| Crystal | Symmetry | System | Method | Remark | Result |
|---|---|---|---|---|---|
| IrTe5 | - | film, in (010) orientation,, around 8 angstroms thick, outermost tellurium swapped out for selenium | HSE06 | - | theoretical E_g 0.00 eV |
| Ni2PdCo2 | I4/mmm | (110) surface, film thickness 3.6 Å | HSE06 | doubtful: the cells may be in different spin or electronic states, so their differences needn't come from the stated change | work function Φ 4.43 eV |
| Pd5Y2Si2 | P4/mmm | bismuth incorporated on the silicon sublattice, 1-in-8 replacement | r2SCAN+SOC | - | D(E) averaged from about 0.4 eV below to about 0.4 eV above E_F 0.322 states/eV per atom |
| GaIn6As5Sb2 | Cm | lead incorporated on the indium sublattice (site 1 of 6), 1-in-18 replacement | PBEsol | - | theoretical gap between the highest occupied and lowest unoccupied levels 0.000 eV |
| RhCaSi | P4/nmm | (100) surface, film thickness 4.1 Å | LDA | - | D(E) averaged from about 0.2 eV below to about 0.2 eV above E_F 0.918 states/eV per atom |
| Ru3RhAl8 | C2/m | - | r²SCAN | - | unit-cell parameter a 9.901 angstrom; unit-cell parameter b 8.412 angstrom; lattice parameter c 4.432 angstrom; theoretical density 6.253 g/cc; mean nearest-neighbour distance 2.580 angstrom; avg. distance from Rh to its 14 NNs 2.794 angstrom |
| La8GeSe4S3 | R-3m | neutral germanium self-interstitial, 32-site supercell, all Δμ = 0 relative to the elemental phases | vdW-DF3-opt2 | doubtful: it includes the strain energy of another functional's geometry | E_form 2.09 eV |
| rubidium nickel tribromide (RbNiBr3) | P63/mmc | neutral fluorine interstitial, 30-site supercell, all Δμ = 0 relative to the elemental phases | SCAN+rVV10 | not the ground state; doubtful: it includes the strain energy of another functional's geometry | E_form -0.47 eV |
| Ga6Ta10N | P-31m | cadmium incorporated on the gallium sublattice, 1-in-12 replacement | PBEsol | doubtful: the average over energy may be far from the value at the Fermi level itself, and can even change the other way | D(E) averaged from about 0.4 eV below to about 0.4 eV above E_F 0.440 states/eV per atom |
| AlPdZr2 | P4/mmm | - | r2SCAN+D3(BJ) | - | formation energy -0.57 eV per atom |
| Al2Ga3InP6 | C222 | - | PBEsol | - | theoretical max. energy gap near E_F 1.461 eV; theoretical gap between the highest occupied and lowest unoccupied levels 1.461 eV |
| CdHg2STe2 | Cmc21 | - | PBEsol | - | formation energy -0.26 eV per atom |
| AlZn2Ba | R-3m | - | HSE06 | - | D(E) averaged from about 0.4 eV below to about 0.4 eV above E_F 0.537 states/eV per atom |
| Ni10As2Te3Se | Amm2 | - | r2SCAN+D3(BJ) | - | atomic volume 15.5 A^3/atom |
| Au4As4SeS3 | P1 | - | r2SCAN+D3(BJ) | doubtful: the cell and its end members may not have kept one structure | mixing energy relative to AuAsS and AuAsSe in the Pca21 structure 1.099 meV/atom |
| BiAgFr2I6 | Fm-3m | tin incorporated on the bismuth sublattice, 1-in-4 replacement | PET-MAD-S 1.6 (machine-learned potential) | - | substitution energy -0.29 eV |